Calculated properties

Q: What does rMS-RPBEl give for YZnPO [R-3m]?
A: The volume per atom is 16.7 Å³/atom.

Task: estimate the DD-RSH-CAM result for YGaO$_{2}$S [P4mm].
Answer: calculated band gap 4.06 eV

Task: estimate the PBEsol result for VNiIrPt [Pmmm].
Answer: volume per atom 13.0 Å³/atom

Task: estimate the PET-MAD-S 1.6 (machine-learned potential) result for Cu2InBSe4 [I-4].
Answer: bulk elastic modulus 70 GPa

Q: What does r2SCAN give for SrPbV$_{2}$O$_{8}$ [P$\bar{3}$] (remark: doubtful: two programs disagree under PBEsol)?
A: The directionally averaged hole effective mass (harmonic mean) is 3.011 m_0.

Task: estimate the MACE-MPA-0 (machine-learned potential) result for ZnGa$_{2}$SiAs$_{2}$P$_{2}$ [Fmm2].
Answer: frequency of the highest optical mode at Γ in the computed cell 420.5 cm-1 and formation energy referenced to the I$\bar{4}$2m phases of ZnGa$_{2}$SiAs$_{4}$ and ZnGa$_{2}$SiP$_{4}$ 6.402 meV atom⁻¹

Q: What does PBEsol give for LaAgGa2Al [Imm2]?
A: The formation energy from the elements is -0.52 eV/atom.

Q: What does PET-OMat-S (machine-learned potential) give for TaVB$_{4}$ [Immm]?
A: The volume per atom is 8.6 Å³/atom.

Q: What does LDA give for Cu$_{3}$Sn [P6$_{3}$/mmc] ((0001) biaxial strain, ε = +2%) (remark: doubtful)?
A: The strain energy per atom is 5.712 meV atom⁻¹.

Task: estimate the LDA result for NaAg3HfSe4 [P-43m].
Answer: directionally averaged hole effective mass (harmonic mean) 0.562 m_0, G$_{H}$ 10.63 GPa, Hill-averaged Young's modulus 29.41 GPa, elastic constant C$_{11}$ 66.77 GPa and elastic constant C$_{12}$ 29.31 GPa

Task: estimate the MS0 result for In4AsP2Te [Cmmm].
Answer: DOS near E$_{F}$ (about ±0.2 eV) 0.358 states/eV per atom

Task: estimate the PBEsol result for PtNiCuAl$_{3}$ [P4mm].
Answer: elastic constant C$_{33}$ 198.9 GPa, elastic constant C$_{44}$ 104.0 GPa, ħω_p (directional average) 6.255 eV, ħω_p,ab 6.758 eV, direction-averaged ρλ 10.62 10⁻¹⁶ Ω m² and bulk resistivity × MFP, basal plane 9.364 10⁻¹⁶ Ω m²

Task: estimate the PBEsol result for NaLiO$_{2}$ [P$\bar{6}$m2].
Answer: average electron effective mass 0.66 m_0

Q: What does r2SCAN give for AgPbBr$_{3}$ [Pm] ((001) biaxial strain, ε = +2.4%) (remark: without LO-TO splitting)?
A: The highest optical phonon frequency at Γ is 151 cm-1.

Task: estimate the PBEsol result for Ti$_{3}$Co$_{2}$Cu$_{3}$ [P$\bar{6}$2m].
Answer: bulk elastic modulus 163 GPa

Task: estimate the PBEsol result for BiInSb$_{2}$Se$_{6}$ [Imm2] (remark: doubtful).
Answer: DOS near E$_{F}$ (about ±0.2 eV) 0.401 states/eV per atom

Task: estimate the r2SCAN+D3(BJ) result for In$_{2}$SeS [Cm] (ε_[010] = +2%, uniaxial).
Answer: strain energy per atom 1.723 meV atom⁻¹ and σ (uniaxial, tension positive) 1.086 GPa

Task: estimate the HSE12s result for SrCO3 [R3m] (+2% uniaxial strain along [1-100], other dimensions held).
Answer: calculated band gap 6.65 eV

Q: What does r2SCAN+D3(BJ)-ATM give for ZrTiBr$_{8}$ [P2]?
A: The volume per atom is 31.5 Å³/atom.

Q: What does r2SCAN give for PdSnIn$_{2}$ [Cmmm]?
A: The density is 7.490 g/cm^3, the mean nearest-neighbour distance is 2.663 Å, the cell parameter a is 5.194 Å, the unit cell dimension b is 11.64 Å, the length of lattice vector c is 3.336 Å and the average of the 7 shortest interatomic distances from the In site is 3.128 Å.

Task: estimate the mBEEF result for KBaSb [P63/mmc].
Answer: formation energy from the elements -0.93 eV/atom

Task: estimate the HSE06 result for hcp manganese [P6$_{3}$/mmc].
Answer: calculated band gap 0.00 eV
As measured, Mn (β, P4132) has a band gap of 0 eV (metallic, no gap).

Task: estimate the LAK result for Li3CoO4 [Cmmm] (on the lattice of Li3IrO4).
Answer: net magnetic moment μ 0.25 Bohr magnetons per atom

Task: estimate the r2SCAN result for chalcopyrite silver indium sulfide ((001) biaxial strain, ε = -1.5%).
Answer: strain energy per atom 1.576 meV atom⁻¹ and average in-plane stress (tensile positive) -0.672 GPa